Simulation summary

Compound & Space group & Case & Method & Remark & Eigenvalue of A(¹H) closest to zero [MHz] & ¹H A-tensor principal component of second-largest magnitude [MHz] & ¹H A-tensor principal component of greatest magnitude [MHz] \\
\hline
β-silicon nitride & - & defect pair of substitutional Al on the Si site and a H interstitial defect (Al_Si–H_i), charge -1, spin 1/2, about Cs symmetry, nucleus: H with 3 N at 2.37 to 2.51 Å, 1 Al at 2.59 Å and 1 Si at 2.71 Å, part of the defect and with the most spin & hybrid DFT (HSE06) & this charge is never the stable one & 1354 & 1357 & 1359 \\
4H-silicon carbide & - & defect pair of a Si-on-C antisite defect and a H interstitial defect (Si_C–H_i), 4H polytype, charge 0, spin 1/2, on the hexagonal site of C, about Cs symmetry, nucleus: H with 2 Si at 1.66 to 1.84 Å, part of the defect and with the most spin & hybrid DFT (HSE06) & this charge is never the stable one & 491 & 492 & 500 \\
monoclinic HfO2 & P21/c & Al on Hf's site next to interstitial H, charge -1, spin 1/2, about C1 symmetry, nucleus: H with 1 O at 0.97 Å and 1 Hf at 2.56 Å, part of the defect, 2.56 Å from the atom with the most spin & hybrid DFT (HSE06) & this charge is never the stable one & 0.02 & 0.70 & 6.12 \\
α-quartz SiO2 & P3221 & vacancy of Si next to interstitial H, charge 0, spin 1/2, about C1 symmetry, nucleus: H with 1 O at 0.96 Å, part of the defect, 2.45 Å from the atom with the most spin & hybrid DFT (HSE06) & - & -3.88 & -5.19 & 9.77 \\
wurtzite AlN & P63mc & interstitial H next to interstitial H, charge -1, spin 1/2, about C3v symmetry, nucleus: H with 3 Al at 1.75 to 1.76 Å, part of the defect, 2.22 Å from the atom with the most spin & hybrid DFT (HSE06) & this charge is never the stable one & 1.51 & 1.51 & 13.4 \\
beta-gallium oxide & C2/m & defect pair of substitutional Mg on the Ga site and a H interstitial defect (Mg_Ga–H_i), charge +1, spin 1/2, on the Ga site with 6 O at a mean 2.00 Å, about C1 symmetry, nucleus: H with 1 O at 0.98 Å, part of the defect, 3.62 Å from the atom with the most spin & hybrid DFT (HSE06) & - & -1.38 & -1.52 & 2.76 \\